Calculated properties

Formula	Symmetry	System	Theory	Result
La₂PdCu intermetallic	Fm-3m, no. 225	-	DFT-LDA	calculated band gap 0.00 eV
AgCdInS3	Cm	-	HISS+SOC	mean electron mass 0.19 electron masses
RbLi2ScP2	P-3m1	-	SG4	volume 20.2 Å³ per atom
RbCoF₆ (rubidium cobalt fluoride)	R-3m, no. 166	fixed RbIrF₆ cell	DFT-LDA	net moment 0.25 μB per atom
Au₂AgIn intermetallic	I-4m2, no. 119	-	GGA-PBEsol	elastic constant C13 111.2 GPa; elastic constant C33 150.0 GPa; elastic constant C44 33.86 GPa; Drude plasma energy (mean over directions) 7.516 eV; Drude plasma energy (in the basal plane) 7.852 eV; Drude plasma energy (along c) 6.794 eV
Ga3AlPN3	Pm	-	GGA-PBEsol	volume 13.1 Å³ per atom
Ti₂Pt₂GeSi	R3m, no. 160	-	r²SCAN	hole mass (harmonic mean over directions) 0.656 m_e
HgCd₃Se₂Te₂	Amm2, no. 38	-	HSE	calculated band gap 0.86 eV
BeMgSn₂P₄ (beryllium magnesium tin phosphide)	I-42m, no. 121	-	r²SCAN	lowest optical phonon at the zone centre (negative if imaginary) 96.31 cm⁻¹
Ba₂AlO₃Cl	P4/nmm, no. 129	-	MACE-MPA-0 (machine-learned potential)	bulk modulus 54 GPa
Hf₂GeTiO₈	Cmmm, no. 65	-	GGA-PBEsol	calculated smallest direct gap 1.640 eV
Pb₆S₅ (lead sulfide)	C2/m, no. 12	-	GGA-PBEsol	elastic Debye temperature 172.9 K